Calculated properties

TaSe2 (R-3m)
functional: r²SCAN
width of the hyperbolic range of photon energy: 0.67 eV
chroma C*: 26
lightness L*: 64
redness a*: 12
yellowness b*: 23
least plasma energy over polarisations: 2.14 eV

Ba2Pd (P-3m1)
functional: r²SCAN
width of the hyperbolic range of photon energy: 0.00 eV
chroma C*: 15
lightness L*: 72
redness a*: -2
yellowness b*: 15
least plasma energy over polarisations: 2.29 eV

HfSF (P2_13)
functional: r²SCAN
width of the hyperbolic range of photon energy: 0.00 eV
chroma C*: 3
lightness L*: 44
redness a*: 3
yellowness b*: 1
share of sunlight that a flat surface absorbs: 69 %

TaCrGe (P-62m)
functional: r²SCAN
width of the hyperbolic range of photon energy: 0.00 eV
chroma C*: 2
lightness L*: 78
redness a*: -2
yellowness b*: 0.0
least plasma energy over polarisations: 1.64 eV

MnPd4 (I4/m)
functional: r²SCAN
width of the hyperbolic range of photon energy: 0.00 eV
chroma C*: 2
lightness L*: 83
redness a*: 1
yellowness b*: 1
least plasma energy over polarisations: 3.14 eV

Na4Li8Sn3Sb (P6_3mc)
functional: r²SCAN
width of the hyperbolic range of photon energy: 0.20 eV
chroma C*: 11
lightness L*: 66
redness a*: 6
yellowness b*: -9
least plasma energy over polarisations: 0.50 eV

La2Ni2In (P4/mbm)
functional: r²SCAN
width of the hyperbolic range of photon energy: 0.00 eV
chroma C*: 1
lightness L*: 80
redness a*: 1
yellowness b*: 1
least plasma energy over polarisations: 3.36 eV

Hf3C2Cl2 (R-3m)
functional: r²SCAN
width of the hyperbolic range of photon energy: 1.08 eV
chroma C*: 9
lightness L*: 63
redness a*: -2
yellowness b*: 9
least plasma energy over polarisations: 0.38 eV

B2 VTc
functional: r²SCAN
width of the hyperbolic range of photon energy: 0.00 eV
chroma C*: 2
lightness L*: 81
redness a*: -2
yellowness b*: 0.0
least plasma energy over polarisations: 5.47 eV

Pd2Cu5Be5 (P4/nmm)
functional: r²SCAN
width of the hyperbolic range of photon energy: 0.00 eV
chroma C*: 16
lightness L*: 93
redness a*: 0.00
yellowness b*: 16
least plasma energy over polarisations: 7.44 eV

VRuRh5Ir (Immm)
functional: r²SCAN
width of the hyperbolic range of photon energy: 0.00 eV
chroma C*: 0.0
lightness L*: 90
redness a*: 0.00
yellowness b*: 0.0
least plasma energy over polarisations: 7.03 eV

Y14N9S5 (R-3m)
functional: r²SCAN
width of the hyperbolic range of photon energy: 0.36 eV
chroma C*: 31
lightness L*: 39
redness a*: 30
yellowness b*: -3
least plasma energy over polarisations: 1.86 eV

Hf5N4 (P-3m1)
functional: r²SCAN
width of the hyperbolic range of photon energy: 0.00 eV
chroma C*: 10
lightness L*: 80
redness a*: 4
yellowness b*: 9
least plasma energy over polarisations: 4.60 eV

IrTe2 (C2/m)
functional: r²SCAN
width of the hyperbolic range of photon energy: 0.09 eV
chroma C*: 2
lightness L*: 76
redness a*: -1
yellowness b*: -2
least plasma energy over polarisations: 1.25 eV

Ca3Al4 (Immm)
functional: r²SCAN
width of the hyperbolic range of photon energy: 0.32 eV
chroma C*: 11
lightness L*: 83
redness a*: -1
yellowness b*: 11
least plasma energy over polarisations: 2.61 eV

2H-NbSe2
functional: r²SCAN
width of the hyperbolic range of photon energy: 0.00 eV
chroma C*: 7
lightness L*: 64
redness a*: -2
yellowness b*: -7
share of sunlight that a flat surface absorbs: 67 %

Ta2Zn3Al14Si (P4/mmm)
functional: r²SCAN
width of the hyperbolic range of photon energy: 0.00 eV
chroma C*: 2
lightness L*: 91
redness a*: 0.00
yellowness b*: 2
least plasma energy over polarisations: 4.02 eV

ZnAl2 (P4/nmm)
functional: r²SCAN+rVV10
width of the hyperbolic range of photon energy: 0.00 eV
chroma C*: 3
lightness L*: 94
redness a*: -2
yellowness b*: -2
least plasma energy over polarisations: 10.13 eV

Pt3S2 (Cmmm)
functional: r²SCAN+rVV10
width of the hyperbolic range of photon energy: 0.58 eV
chroma C*: 5
lightness L*: 79
redness a*: -1
yellowness b*: 5
least plasma energy over polarisations: 3.18 eV

LiNiGa2 (P4/mmm)
functional: r²SCAN+rVV10
width of the hyperbolic range of photon energy: 0.00 eV
chroma C*: 5
lightness L*: 78
redness a*: 0.00
yellowness b*: 5
least plasma energy over polarisations: 6.30 eV

Mg2CuGa4 (P4/mmm)
functional: r²SCAN
width of the hyperbolic range of photon energy: 0.00 eV
chroma C*: 6
lightness L*: 91
redness a*: 3
yellowness b*: 5
least plasma energy over polarisations: 5.85 eV

Ho2Ni3Si5 (Ibam)
functional: r²SCAN
width of the hyperbolic range of photon energy: 0.00 eV
chroma C*: 0.0
lightness L*: 75
redness a*: 0.00
yellowness b*: 0.0
least plasma energy over polarisations: 2.71 eV

Ta4CN3 (Pm-3m)
functional: r²SCAN
width of the hyperbolic range of photon energy: 0.00 eV
chroma C*: 6
lightness L*: 96
redness a*: -2
yellowness b*: 5
least plasma energy over polarisations: 9.65 eV

NiPt3Si4 (P2_1/m)
functional: r²SCAN
width of the hyperbolic range of photon energy: 0.00 eV
chroma C*: 2
lightness L*: 72
redness a*: -1
yellowness b*: -2
least plasma energy over polarisations: 3.70 eV

ScCu3Al2 (P6_3/mmc)
functional: r²SCAN
width of the hyperbolic range of photon energy: 0.10 eV
chroma C*: 2
lightness L*: 80
redness a*: 1
yellowness b*: 1
least plasma energy over polarisations: 2.65 eV

Sr2LaO3 (R-3m)
functional: r²SCAN+rVV10
width of the hyperbolic range of photon energy: 0.00 eV
chroma C*: 15
lightness L*: 41
redness a*: -13
yellowness b*: 7
share of sunlight that a flat surface absorbs: 84 %

MgIn2 (P4/nmm)
functional: r²SCAN+rVV10
width of the hyperbolic range of photon energy: 0.00 eV
chroma C*: 0.0
lightness L*: 96
redness a*: 0.00
yellowness b*: 0.0
least plasma energy over polarisations: 8.17 eV

Ti6ON (P-31c)
functional: r²SCAN
width of the hyperbolic range of photon energy: 0.00 eV
chroma C*: 2
lightness L*: 77
redness a*: 2
yellowness b*: 1
least plasma energy over polarisations: 1.57 eV

Mg2IrAuSb2 (P-4m2)
functional: r²SCAN+rVV10
width of the hyperbolic range of photon energy: 0.00 eV
chroma C*: 17
lightness L*: 62
redness a*: 16
yellowness b*: -3
least plasma energy over polarisations: 3.77 eV

Ca4Ti2Ta3N9 (P2/m)
functional: r²SCAN
width of the hyperbolic range of photon energy: 0.00 eV
chroma C*: 10
lightness L*: 54
redness a*: -8
yellowness b*: -6
least plasma energy over polarisations: 1.60 eV

Ti5O4N3 (C2/m)
functional: r²SCAN
width of the hyperbolic range of photon energy: 0.00 eV
chroma C*: 15
lightness L*: 50
redness a*: 15
yellowness b*: 4
least plasma energy over polarisations: 2.57 eV

V2N (P4_2/mnm)
functional: r²SCAN
width of the hyperbolic range of photon energy: 0.00 eV
chroma C*: 6
lightness L*: 81
redness a*: 1
yellowness b*: 6
least plasma energy over polarisations: 3.62 eV